Crystal	Space group	System	Functional	Remark	Result
SnSiGe$_2$(100) surface	C2/m	hydrogen-terminated film, 13.7 Å thick	PBE	-	E$_{vac}$ − E$_{VBM}$ 4.33 eV
NaPtInPb(110) surface	F$\bar{4}$3m	7.3 Å thick layer	LDA	doubtful: it includes the strain energy of another functional's geometry	E$_{surf}$ 0.45 J m-2